First-principles data

## pristine rhodium (111) substrate, surface Rh atom (bonded to 9 Rh, and to Al of the adsorbate; level with the adsorbate-free surface's top heavy atom) beside intact adsorbed AlMe2(OiPr), coverage 1.01 per nm²
r2SCAN+rVV10 results
remark: partly dissociated, with a bond stretched by over 18%; at best metastable, as a reacted form is lower
minimum bond distance r_min(Rh–Rh): 2.64 angstrom
largest bond length d(Rh–Rh): 2.77 angstrom
surface–adsorbate Rh–Al bond length: 2.50 angstrom